{"formula": "pristine Co(0001)", "case": "ordered monolayer of the phosphonic acid C12H11O3P (R-PO(OH)2 → RPO3H* + ½ H2, R = biphenyl-4-yl), 4.76 × 10¹⁴ molecules/cm², 2 per cell", "xc": "BEEF-vdW on rev-vdW-DF2 geometries", "remark": "not checked against measurements", "per-molecule reaction energy ΔE_r (from the uncoated surface and gaseous reactant, ΔE_r < 0 favorable) [eV]": -1.35, "bare-substrate work function [eV]": 5.14}
{"formula": "bare Ni(111)", "case": "ordered monolayer of the phosphonic acid C12H27O3P (R-PO(OH)2 → RPO3* + H2, R = dodecyl), 3.85 molecules per nm², 1 per cell", "xc": "optB88-vdW on rev-vdW-DF2 geometries", "remark": "not checked against measurements", "per-molecule reaction energy ΔE_r (from the uncoated surface and gaseous reactant, ΔE_r < 0 favorable) [eV]": -1.83}
{"formula": "bare m-ZrO2(001) surface", "case": "ordered monolayer of the carboxylic acid C9H18O2 (R-COOH → RCOO* + H*, R = octyl, H* on a surface anion), 2.48 × 10¹⁴ molecules/cm², 2 per cell", "xc": "r2SCAN+rVV10 on rev-vdW-DF2 geometries", "remark": "not checked against measurements; the surface may rebuild to a lower form; includes a rearrangement of the surface", "per-molecule reaction energy ΔE_r (from the uncoated surface and gaseous reactant, ΔE_r < 0 favorable) [eV]": -3.23}
{"formula": "bare tetragonal SrTiO3(001), TiO2-ended", "case": "ordered monolayer of the phosphonic acid C12H27O3P (R-PO(OH)2 → RPO3H* + H*, R = dodecyl, H* on a surface anion), 2.2 molecules per nm², 2 per cell", "xc": "optB88-vdW on rev-vdW-DF2 geometries", "remark": "not checked against measurements", "per-molecule reaction energy ΔE_r (from the uncoated surface and gaseous reactant, ΔE_r < 0 favorable) [eV]": -4.31}
{"formula": "pristine (110) face of NiAl", "case": "ordered monolayer of the sulfonic acid C18H38O3S (R-SO3H → RSO3* + ½ H2, R = octadecyl), 3.46 × 10¹⁴ molecules/cm², 2 per cell", "xc": "rev-vdW-DF2", "remark": "not checked against measurements", "per-molecule reaction energy ΔE_r (from the uncoated surface and gaseous reactant, ΔE_r < 0 favorable) [eV]": -3.26, "reaction energy per unit area relative to the uncoated surface and gas-phase molecules (negative = favorable) [eV/nm²]": -11.3, "bare-substrate work function [eV]": 4.93}
{"formula": "pristine Ir(111)", "case": "ordered monolayer of the alcohol C18H38O (R-OH → RO* + ½ H2, R = octadecyl), 5.24 × 10¹⁴ molecules/cm², 1 per cell", "xc": "rev-vdW-DF2", "remark": "not checked against measurements; a thicker slab probably binds a little more strongly", "per-molecule reaction energy ΔE_r (from the uncoated surface and gaseous reactant, ΔE_r < 0 favorable) [eV]": -1.36, "reaction energy per unit area relative to the uncoated surface and gas-phase molecules (negative = favorable) [eV/nm²]": -7.1}
{"formula": "pristine Al(111)", "case": "ordered monolayer of the sulfonic acid C6H6O3S (R-SO3H → RSO3* + ½ H2, R = phenyl), 3.63 × 10¹⁴ molecules/cm², 1 per cell", "xc": "r2SCAN+rVV10 on rev-vdW-DF2 geometries", "remark": "not checked against measurements; a thicker slab binds a little more weakly", "per-molecule reaction energy ΔE_r (from the uncoated surface and gaseous reactant, ΔE_r < 0 favorable) [eV]": -2.25}
{"formula": "pristine (10-10) face of GaN", "case": "ordered monolayer of the amine C12H27N (R-NH2 → RNH2*, R = dodecyl), 4.06 × 10¹⁴ molecules/cm², 2 per cell", "xc": "r2SCAN+rVV10 on rev-vdW-DF2 geometries", "remark": "not checked against measurements; protons moved, so the layer isn't quite the equation's product", "per-molecule reaction energy ΔE_r (from the uncoated surface and gaseous reactant, ΔE_r < 0 favorable) [eV]": -3.00}
{"formula": "pristine Pt(111)", "case": "ordered monolayer of the carboxylic acid C5H10O2 (R-COOH → RCOO* + ½ H2, R = butyl), 5 × 10¹⁴ molecules/cm², 1 per cell", "xc": "r2SCAN+rVV10 on rev-vdW-DF2 geometries", "remark": "not checked against measurements", "per-molecule reaction energy ΔE_r (from the uncoated surface and gaseous reactant, ΔE_r < 0 favorable) [eV]": -0.66, "bare-substrate work function [eV]": 5.84}
{"formula": "pristine (110) face of RuAl", "case": "ordered monolayer of the phosphonic acid C6H6F9O3P (R-PO(OH)2 → RPO3H* + ½ H2, R = 1H,1H,2H,2H-perfluorohexyl), 2.28 × 10¹⁴ molecules/cm², 2 per cell", "xc": "r2SCAN+rVV10 on rev-vdW-DF2 geometries", "remark": "not checked against measurements; r2SCAN+rVV10's magnetism here may be an artefact", "per-molecule reaction energy ΔE_r (from the uncoated surface and gaseous reactant, ΔE_r < 0 favorable) [eV]": -2.54, "bare-substrate work function [eV]": 4.82}
{"formula": "bare hexagonal La2O3(0001)", "case": "ordered monolayer of the carboxylic acid C11H5F17O2 (R-COOH → RCOO* + H*, R = 1H,1H,2H,2H-perfluorodecyl, H* on a surface anion), 2.99 molecules per nm², 2 per cell", "xc": "rev-vdW-DF2", "remark": "not checked against measurements; includes a rearrangement of the surface", "per-molecule reaction energy ΔE_r (from the uncoated surface and gaseous reactant, ΔE_r < 0 favorable) [eV]": -2.44, "reaction energy per unit area relative to the uncoated surface and gas-phase molecules (negative = favorable) [eV/nm²]": -7.3}
{"formula": "pristine Ru(10-10)", "case": "ordered monolayer of the amine C6H7N (R-NH2 → RNH2*, R = phenyl), 4.36 × 10¹⁴ molecules/cm², 2 per cell", "xc": "r2SCAN+rVV10 on rev-vdW-DF2 geometries", "remark": "not checked against measurements", "per-molecule reaction energy ΔE_r (from the uncoated surface and gaseous reactant, ΔE_r < 0 favorable) [eV]": -1.51, "bare-substrate work function [eV]": 4.85}
{"formula": "pristine Rh(111)", "case": "ordered monolayer of the alkyne C14H26 (R-C≡CH → RCC* + ½ H2, R = dodecyl), 4.6 × 10¹⁴ molecules/cm², 2 per cell", "xc": "optB88-vdW on rev-vdW-DF2 geometries", "remark": "not checked against measurements", "per-molecule reaction energy ΔE_r (from the uncoated surface and gaseous reactant, ΔE_r < 0 favorable) [eV]": -3.21}
{"formula": "pristine (100) face of TiC", "case": "ordered monolayer of the thiol C4H10S (R-SH → RS* + ½ H2, R = butyl), 5.36 × 10¹⁴ molecules/cm², 1 per cell", "xc": "optB88-vdW on rev-vdW-DF2 geometries", "remark": "not checked against measurements", "per-molecule reaction energy ΔE_r (from the uncoated surface and gaseous reactant, ΔE_r < 0 favorable) [eV]": -1.03}
{"formula": "bare Au(111)", "case": "ordered monolayer of the phosphonic acid C2H7O3P (R-PO(OH)2 → RPO3H* + ½ H2, R = ethyl), 3.43 molecules per nm², 1 per cell", "xc": "optB88-vdW on rev-vdW-DF2 geometries", "remark": "not checked against measurements; without the herringbone reconstruction", "per-molecule reaction energy ΔE_r (from the uncoated surface and gaseous reactant, ΔE_r < 0 favorable) [eV]": -0.67}
{"formula": "pristine Re(0001)", "case": "ordered monolayer of the phosphonic acid C12H27O3P (R-PO(OH)2 → RPO3H* + ½ H2, R = dodecyl), 4.36 × 10¹⁴ molecules/cm², 2 per cell", "xc": "BEEF-vdW on rev-vdW-DF2 geometries", "remark": "not checked against measurements", "per-molecule reaction energy ΔE_r (from the uncoated surface and gaseous reactant, ΔE_r < 0 favorable) [eV]": -2.45, "bare-substrate work function [eV]": 5.24}